Calculated properties

orthorhombic Tm3B5O12 [Pmna], zirconium atom occupying a thulium lattice site, site multiplicity 4, Wyckoff letter e, coordinates 0.13 0 0; DFT-HSE06 (remark: 4f levels left out); transition level ε(+1/0) measured from the VBM: 4.83 eV; transition level ε(+1/0) measured down from the CBM: 2.34 eV
monoclinic Bi2PdZrO6 [C2], interstitial oxygen; r2SCAN with HSE06 band edges (remark: further charges may be stable); PL band width W(300 K) for electron capture by the -1 state: 0.51 eV
trigonal La2O2Se [P-3m1], fluorine atom occupying an oxygen lattice site, in the growth limit that most favours this defect; r2SCAN with HSE06 band edges; formation energy in the +1 charge state with the Fermi level at the valence band maximum: -2.52 eV
Cd3TeSe2 [Fdd2], (010) surface, ending in Se over Cd2Te, from the bulk band edges; DFT-HSE06; E_vac − E_CBM: 4.62 eV
C10H8CoN6O4S2 [P-1]; r2SCAN+rVV10; net magnetic moment μ: 0.00 μB per atom
hexagonal Sr3V2O3S4 [P6_3], (12-30) surface plane, outermost layer Sr (out of Sr2O), subsurface O, S, O (out of OS), S (out of OS), VS, SrO (out of Sr2O) and S; DFT-r2SCAN; mean in-plane tensile surface stress: 0.2 N/m
monoclinic HfO2 [P2_1/c], nitrogen atom occupying an oxygen lattice site complexed with a silicon atom occupying a hafnium lattice site; DFT-HSE06; binding energy of the complex (energy cost of separating the pair) for Fermi level in the middle of the gap: 0.52 eV; binding energy of the complex (energy cost of separating the pair) for neutral pair from neutral constituents: 0.82 eV
orthorhombic VNiSi [Pnma], (210) surface plane, outermost layer Si, subsurface V; DFT-r2SCAN; mean in-plane tensile surface stress: 2.0 N/m
orthorhombic RbNdMo2O8 [Pbcn], molybdenum-on-neodymium antisite; r2SCAN with HSE06 band edges; number of unpaired spins in the +3 charge state (4f electrons not counted): 0.00; number of unpaired spins in the +2 charge state (4f electrons not counted): 1; number of unpaired spins in the +1 charge state (4f electrons not counted): 2; number of unpaired spins in the 0 charge state (4f electrons not counted): 3; number of unpaired spins in the -1 charge state (4f electrons not counted): 2
rhombohedral CaY2ZrO6 [R3], self-trapped hole; DFT-r2SCAN; energy gain upon self-trapping: 0.76 eV; level position above the VBM: 2.03 eV; structural distortion energy ΔE_dist: 1.27 eV
tetragonal scheelite BiVO4 [I41/a], interstitial Bi; r2SCAN with HSE06 band edges; N_unpaired (q = +3): 0.00; N_unpaired (q = +2): 1; N_unpaired (q = +1): 0.00
rhombohedral BaCa2Mg9 [R-3m], (0001) surface plane, outermost layer BaMg2, subsurface 3 Mg and, on the other side, outermost layer 3 Mg, subsurface Ca; DFT-r2SCAN; average surface energy: 0.68 J/m²; half the trace of the mean surface stress tensor (tensile positive): 0.4 N/m
orthorhombic Y2Se3 [Fddd], fluorine atom occupying a selenium lattice site, 32h position, fractional coordinates 0.12, 0.37, 0.21; DD-RSH-CAM; transition level ε(+1/0) measured from the VBM: 2.40 eV; transition level ε(+1/0) measured down from the CBM: 0.03 eV
LiNbO3-type MgTiO3, lithium atom occupying a magnesium lattice site, in the growth limit that most favours this defect; r2SCAN with HSE06 band edges; defect formation enthalpy with the Fermi energy at midgap: 0.52 eV
pyrite-type SnO2, interstitial oxygen, in the growth limit that most favours this defect; r2SCAN with HSE06 band edges; formation energy in the +1 charge state with the Fermi level at the valence band maximum: 3.09 eV; formation energy in the 0 charge state with the Fermi level at the valence band maximum: 4.41 eV; formation energy in the -1 charge state with the Fermi level at the valence band maximum: 7.88 eV; formation energy in the -2 charge state with the Fermi level at the valence band maximum: 10.40 eV
tetragonal ordered Cd0.25Zn0.75Se [P-4m2], selenium-on-cadmium antisite; r2SCAN+rVV10 with HSE06 band edges; zero-phonon line energy E_ZPL for capture of a hole by the defect with charge -1: 1.61 eV; dFC (hole capture, initial charge state -1): 1.01 eV; mean energy of the phonons coupled to hole capture by a centre of charge -1: 10 meV; lower-bound Huang-Rhys factor for capture of a hole by the defect with charge -1: 98.8; classical barrier height Eb for nonradiative h⁺ capture at q = -1: 0.09 eV; emission peak energy for radiative hole capture in charge state -1: 0.61 eV
tetragonal HoAu2 [I4/mmm], (001) surface plane, outermost layer Au, subsurface Ho; DFT-r2SCAN; work function: 4.69 eV
NdSBr [P21/c], (10-1) surface, ending in Br over Nd, from the bulk band edges; r2SCAN+rVV10 (remark: 4f levels left out); E_vac − E_CBM: 3.23 eV
β-Si3N4 [P63/m], B on Si's site next to Hf on Si's site; DFT-r2SCAN (remark: some electrons of B_Si–Hf_Si(-2) may be the host's own); binding energy of the complex (energy cost of separating the pair) for (B(Si)-Hf(Si))^{-2} formed from B(Si)^{-1} + Hf(Si)^{-1}: -0.04 eV
Ca2Mg(PO4)2·2H2O [P-1], V on Mg's site; DFT-HSE06; transition level ε(+2/+1) measured from the VBM: 1.15 eV; transition level ε(+2/+1) measured down from the CBM: 6.32 eV; transition level ε(+1/0) measured from the VBM: 3.50 eV; transition level ε(+1/0) measured down from the CBM: 3.97 eV
KLaTe2 [R-3m], interstitial H; r2SCAN+rVV10 with HSE06 band edges; transition level ε(+1/-1) measured from the VBM: 0.99 eV; transition level ε(+1/-1) measured down from the CBM: 1.22 eV
AlSiO3 [P-31m], O vacancy; r2SCAN with HSE06 band edges; transition level ε(+2/+1) measured from the VBM: 1.80 eV; transition level ε(+2/+1) measured down from the CBM: 5.01 eV; transition level ε(+1/0) measured from the VBM: 2.25 eV; transition level ε(+1/0) measured down from the CBM: 4.57 eV; transition level ε(0/-1) measured from the VBM: 5.85 eV; transition level ε(0/-1) measured down from the CBM: 0.97 eV
B2 InTe, (210) surface plane, outermost layer half a layer of In, subsurface Te; r2SCAN+rVV10; work function: 4.96 eV
rhombohedral K2Sn(NH2)6 [R-3], aluminum atom occupying a tin lattice site; DFT-HSE06; transition level ε(+1/-1) measured from the VBM: 2.08 eV; transition level ε(+1/-1) measured down from the CBM: 1.75 eV